Calculated properties

r2SCAN meta-GGA gives Zn₂WO₄ (space group No. 44) an enthalpy of formation of -1.78 eV/atom.
r2SCAN meta-GGA predicts that ZrTaB₄ (space group No. 191) has an enthalpy of formation of -0.89 eV/atom.
r2SCAN meta-GGA gives Fe2Ni8Ge (space group C2/m) an enthalpy of formation of -0.11 eV/atom.
r2SCAN+rVV10 gives Ag₂CdSiSeS₃ (space group No. 31) an enthalpy of formation of -0.52 eV/atom.
r2SCAN meta-GGA gives CaSnO3 (space group I4/mcm) an enthalpy of formation of -2.43 eV/atom.
r2SCAN meta-GGA gives SrNiN (space group No. 62) an enthalpy of formation of -0.65 eV/atom.
r2SCAN+rVV10 predicts that Li₂SiS₃ (space group No. 9) has an enthalpy of formation of -1.21 eV/atom.
r2SCAN+U predicts that CoPtAsO6 (space group P312) has an enthalpy of formation of -0.94 eV/atom.
r2SCAN meta-GGA gives Sc₃Au₄Ga₇ (space group No. 12) an enthalpy of formation of -0.54 eV/atom.
r2SCAN meta-GGA predicts that Fe₇Co₂ (space group No. 164) has an enthalpy of formation of -0.11 eV/atom.
r2SCAN meta-GGA gives Mg₂GaSbO₆ (space group No. 146) an enthalpy of formation of -2.32 eV/atom.
r2SCAN meta-GGA gives Pt₄Ag₇ (space group No. 8) an enthalpy of formation of -0.03 eV/atom.
r2SCAN+rVV10 predicts that Cd(H₂PO₂)₂ (space group No. 15) has an enthalpy of formation of -1.20 eV/atom.
DFT-LDA gives LiTiS₂ (space group No. 160) an enthalpy of formation of -1.52 eV/atom.
HSE06+D3 gives SmRuH₄ (space group No. 63) an enthalpy of formation of -0.61 eV/atom.
r2SCAN meta-GGA gives ZrVO₄ (space group No. 13) an enthalpy of formation of -3.19 eV/atom.
r2SCAN meta-GGA gives Ca2YSbO6 (space group P21/c) an enthalpy of formation of -2.94 eV/atom.
r2SCAN meta-GGA predicts that Al₂VO₅ (space group No. 58) has an enthalpy of formation of -2.97 eV/atom.
r2SCAN+rVV10 predicts that AgCuZnSnTe₄ (space group No. 82) has an enthalpy of formation of -0.23 eV/atom.
r2SCAN meta-GGA predicts that CaGaP (space group No. 62) has an enthalpy of formation of -0.94 eV/atom.
HSE06 hybrid DFT predicts that BaAl2Ti2O8 (space group P-3) has an enthalpy of formation of -3.19 eV/atom.
r2SCAN meta-GGA predicts that RhSb (space group No. 62) has an enthalpy of formation of -0.52 eV/atom.
r2SCAN meta-GGA gives Gd₃Ni₆Al₂ (space group No. 229) an enthalpy of formation of -0.48 eV/atom.
r2SCAN meta-GGA predicts that YIn₅ (space group No. 65) has an enthalpy of formation of -0.28 eV/atom.